silicon (100) surface, 2×1 dimer reconstruction, with one hydrogen atom on each dimer atom, reaction Si-H* + Hf(MeCp)2Me2 → Si-Me* + HfH(MeCp)2Me (Hf(MeCp)2Me2 = dimethylbis(methylcyclopentadienyl)hafnium), 1.18 nm² supercell, gas pressure 10 Pa by transition-state theory on HSE06-D3(BJ)//r2SCAN+rVV10 (remark: r2SCAN+rVV10 missed its lab check on sticking probabilities; crowded by its periodic images; with estimated vibrations) -> log10 of the site-normalised net rate (s⁻¹) at 150 °C, parallel reactions not considered -7.3, log10 of the site-normalised net rate (s⁻¹) at 250 °C, parallel reactions not considered -6.4, log10 of the site-normalised net rate (s⁻¹) at 350 °C, parallel reactions not considered -5.7, log10 of the site-normalised net rate (s⁻¹) at 450 °C, parallel reactions not considered -5.2
H transfer from adsorbed cyclo[CH₂CH₂CH₂CHCHCH] to the Co(0001) surface to form adsorbed chd, chd: 1,3-cyclohexadiene by r2SCAN+rVV10//rev-vdW-DF2 (remark: the same calculation in rev-vdW-DF2 missed its lab check) -> forward barrier E_a,fwd, referenced to the adsorbed reactant 0.20 eV
gaseous GaMe(NH2)2⁺, doublet, cation of: diamido(methyl)gallium by ωB97X-D3(BJ) -> Hirshfeld charge on Ga 0.68 e, Hirshfeld charge of the methyl ligand 0.00 e, lowest Hirshfeld charge on a single amido ligand -0.04 e, most positive Hirshfeld partial charge on a single amido (NH₂) ligand 0.37 e, net Hirshfeld spin population at the Ga site 0.02, Hirshfeld spin population ρ_s(CH₃) 0.00
amorphous indium-zinc oxide (5:1 In:Zn), O atom (bonded to 3 In and 1 Zn at 2.07 to 2.26 Å), defect-free, melt-quenched sample 1 by DFT (r2SCAN) (remark: such values missed their lab check; a learned potential made the glass) -> C_Q(¹⁷O) 2.86 MHz, quadrupole asymmetry parameter η 0.32
addition reaction WO₂Cl₂ + Si₂H₆ → W(SiH₃O)₂Cl₂ in the gas phase by ωB97X-D3(BJ) -> entropy change of the reaction at 298 K and 1 bar -122.5 J/(mol K), zero-point energy difference (products minus reactants) 8.1 kJ mol⁻¹
Cl-covered Si₀.₅Ge₀.₅(100)-(2×1) in which both atoms of every dimer carry one Cl each, Si2H6 adsorbed, 1.22 nm² supercell, gas pressure 10 Pa by transition-state theory on rev-vdW-DF2//r2SCAN+rVV10 (remark: not checked against measurements; a lower, reacted state exists; one random arrangement of the alloy) -> common logarithm of the fraction of sites occupied by the intact molecule at equilibrium at 250 °C, disregarding reactions -9.2
clean MgO(100) surface, etch step *Mg + *OH + HCl(g) → *Mg-Cl + H2O(g) (HCl turning OH into H2O; once the site has reacted with 1 HCl), 1.41 nm² surface cell by r2SCAN+rVV10 -> vacuum-referenced energy of the slab's highest occupied state after reaction and desorption of any volatile product -5.97 eV, E_LUMO of the reacted slab (E_vac = 0, any gas product removed) -2.60 eV, change in supercell dipole along the outward surface normal, from the pre-reaction surface to the post-reaction surface free of gaseous products -0.33 e Å
SbH₂⁻ + Br dissociation channel of electron attachment to an isolated SbH₂Br molecule by PBE0-D3(BJ)//ωB97X-D3(BJ) (remark: not checked against measurements) -> thermochemical threshold at 0 K 1.42 eV
nitrogen substituting for oxygen in amorphous InGaZnO₄ generated with a cooling rate of 270 K/ps, mean over 4 sites with 1 In + 1 Ga + 2 Zn around the defect's anion, Fermi level at the conduction band minimum, against ½N2 and ½O2 by hybrid DFT (HSE06) (remark: a learned potential made the glass; not checked against measurements, and a related check on crystals missed; a single hole may be bound too weakly) -> formation energy in charge state 0 4.84 eV
perovskite (SrTiO₃)_4 containing 1 Sr-site La and 1 Ti-site Al, lowest-energy configuration found, (001) film under +3% biaxial strain, space group P1, pseudocubic axes with a ≤ b by DFT-PBEsol (remark: not checked against measurements; for one orientation of the dopants; the cell is polar, so this may be a frozen ferroelectric's response; omits the quantum motion that keeps real SrTiO3 non-polar; includes local shifts around the defects) -> ionic polarization calculated from formal charges 18.8 μC/cm²
4H polytype of SiC (P6₃mc) with arsenic substituted for 2.78% of its carbon atoms (1.3×10²¹ dopants per cm³), ordered array of neutral impurities on hexagonal (h) sites, 4 nearest-neighbor Si, pure host's r2SCAN lattice, local symmetry 3m, spin-orbit coupling neglected by LAK on r2SCAN geometries (remark: the same calculation in HSE06 missed its lab check; another form is close in energy, and other methods may prefer it) -> optical effective mass for E ∥ c (pure host, rigid bands, equal electron count) 0.707 m_e, Drude effective mass transverse to the c axis of the dopant-free host with the same number of electrons in rigid bands 0.387 m_e
initially bare Al(110), after adsorbing 13.3 I per nm², 0.90 nm² cell by r2SCAN+rVV10 (remark: a rebuilt layer, which a real surface needn't reach) -> average Bader atomic charge before the modification, for lifted surface Al bonded to 3 of the added I -0.07 e, average Bader charge after modification on lifted surface Al bonded to 3 added I 1.02 e, mean Al–Al back-bond length before modification (intact bonds, lifted surface Al bonded to 3 added I) 2.822 Å, post-modification mean bond distance of intact back bonds to Al for lifted surface Al coordinated by 3 added I 2.644 Å